DFT results

tetragonal (P42/nmc) HfO2 with Si on 6.25% of the cation sites, clamped to the polar phase's (111) plane at +3% biaxial strain, in its own lowest orientation, one quasi-random Hf30Si2O64 cell / r2SCAN+rVV10 (remark: not checked against measurements; the tetragonal cell is distorted, and is tetragonal only on average) / shortest edge of the pseudocubic cell 5.043 Å / middle edge of the pseudocubic cell 5.136 Å / longest edge of the pseudocubic cell 5.215 Å
GaN (wurtzite), Sb content 33.3% of cation sites, fully relaxed, single Ga₃₂Sb₁₆N₄₈ SQS / LDA (remark: not checked against measurements) / static permittivity perpendicular to c (at fixed strain) 19.30 / static permittivity along c (at fixed strain) 27.74
amorphous SiO2 with 4.1 OH per nm², tricarbonyl(cycloheptatriene)molybdenum adsorbed, 1.45 nm² cell, gas at 10 Pa / transition-state theory on HSE06-D3(BJ)//r2SCAN+rVV10 (remark: not checked against measurements; one patch of a glass that a learned potential made; the slab has a lower form) / log10 of the equilibrium fractional coverage by the intact molecule, ignoring reactions (250 °C) -3.9
monoclinic Ga₂O₃, Li atom occupying a Ga lattice site, Ga site in a shell of 4 O, mean radius 1.84 Å, charge states -1 and -2 with net moments of 1 μB and 0 μB respectively, the -2 state being metastable / r2SCAN (remark: the host also self-traps holes; such energies were too low in their lab check) / vertical emission energy if radiative (hole capture at charge -2) 0.44 eV / vertical photoionization energy (hole release from charge -1) 1.74 eV
antipolar orthorhombic (Pbca) HfO2 with Al on 12.5% of the cation sites and compensating vacancies on 3.12% of the O sites, with the dopants filling adjacent cation planes in turn, normal to the polar phase's c axis, stress-free, Hf28Al4O62 cell / PBEsol (remark: not checked against measurements) / energy relative to the polar Pca21 phase 11.6 meV per formula unit
SiO₂ on strain-free, (001)-oriented Si₀.₅Ge₀.₅, Si atom (bonded to 3 Si at 2.39 to 2.43 Å and 1 Ge at 2.42 Å; 2.3 Å into the Si0.5Ge0.5 from the interface) in a stack / HSE06 ΔSCF (remark: atoms' shifts narrowly missed their lab check; one small model of the interface; the alloy is an ordered stand-in; the frozen core made Si's shifts 12% too large in test molecules) / core-level Si 2p binding-energy shift (relative to the mean line inside the Si0.5Ge0.5) -0.06 eV
the aqueous cleavage of the Si-N bond of Si(SiH3)(NH2)2-NHSiH3 (a cluster model of silicon-rich nitride) by HF with H3O⁺, 3 further explicit waters, etchant at 1 mol/L, its parts already together, associative path / PBE0-D3(BJ)/SMD//B3LYP-D4 (remark: this method missed its lab check; in ωB97M-V/SMD it lies below a neighboring minimum, so is no barrier from that side) / Gibbs energy of the first transition state relative to the separated reactants (Si-F forms, 25 °C) -14.0 kJ/mol / Gibbs energy of the third transition state relative to the separated reactants (H transfer, 25 °C) -65.4 kJ/mol
single Mg atom on freestanding graphene with a divacancy whose 4 edge carbons each bind a single H / HSE06+rVV10 on r2SCAN+rVV10 geometries (remark: the same calculation in r2SCAN+rVV10 missed its lab check) / binding energy (at its deepest site, against the free atom, positive if bound) 0.20 eV / energy relative to the free atom (at the transition state for passing through) 1.52 eV / energy relative to an adatom on the pristine sheet (at its deepest site) -0.03 eV / energy relative to an adatom on the pristine sheet (at the transition state for passing through) 1.69 eV
tetragonal (P42/nmc) ZrO2 with La on 6.25% of the cation sites, Ge on 3.12% of the cation sites and compensating vacancies on 1.56% of the O sites, stress-free, one quasi-random Zr29La2GeO63 cell / r2SCAN+rVV10 (remark: not checked against measurements) / mean optical permittivity 5.01
the gas-phase dissociation V(NEtMe)4 → V(NEtMe)3 + NEtMe / ωB97M-V//ωB97X-D3(BJ) (remark: not checked against measurements) / bond dissociation energy at 0 K 2.77 eV
homogeneous gas reaction ZnCl₂ + CH₃ → ZnCl + CH₃Cl (abstraction route) / PBE0-D3(BJ)//ωB97X-D3(BJ) (remark: the same calculation in ωB97M-V missed its lab check on activation energies) / activation enthalpy at 298 K (from separated reactants, doublet path) 78.9 kJ/mol
pristine am-InGaZnO₄ surface, surface Ga atom (bonded to 4 O, and to N of the adsorbate; 1.8 Å below the adsorbate-free surface's top heavy atom) beside intact adsorbed Ti(NMe2)4, surface coverage 0.86 nm⁻² / HSE06 ΔSCF on r2SCAN+rVV10 geometries (remark: its lab check passed, but had no case like this; one small patch, and a learned potential made the glass; at best metastable, as a reacted form is lower) / core-level Ga 2p3/2 binding-energy shift (relative to the substrate's own line) -0.25 eV
amorphous In-Ga-Zn oxide (In:Ga:Zn = 10:1:1), O atom (bonded to 4 In at 2.13 to 2.38 Å), defect-free, quenched sample 2 / r2SCAN (remark: such values missed their lab check; a learned potential made the glass) / quadrupole coupling C_Q of ¹⁷O -2.63 MHz / field-gradient asymmetry η 0.58
gas-phase reaction Sn(iPr)(NMe2)3 → Sn(NMe2)3 + iPr / a collision-limit estimate on ωB97M(2)//PBE0-D3(BJ) (remark: not checked against measurements) / log10 of an upper bound on the high-pressure rate constant in s⁻¹ (200 °C) -6.2 / log10 of an upper bound on the high-pressure rate constant in s⁻¹ (300 °C) -1.6 / log10 of an upper bound on the high-pressure rate constant in s⁻¹ (400 °C) 1.7
gas-phase dissociative ionization e⁻ + TiMeF → TiMe + F⁺ + 2 e⁻ / PBE0-D3(BJ)//ωB97X-D3(BJ) (remark: not checked against measurements) / thermochemical threshold energy at 0 K 23.66 eV
clean Mo(110) surface, W atom (in ClW; bonded to Cl, and to 4 Mo of the surface) of reacted WCl5 (split into ClW (on Mo) and 4 × Cl (on Mo)), surface coverage 0.89 nm⁻² / r2SCAN ΔSCF on r2SCAN+rVV10 geometries (remark: its lab check passed, but had no case like this; its calibration, in a metal, may not carry over; other products may be lower; less sure for a transition metal in a compound) / core-level W 4f7/2 binding energy (from the Fermi level, calibrated to one measured line) 30.94 eV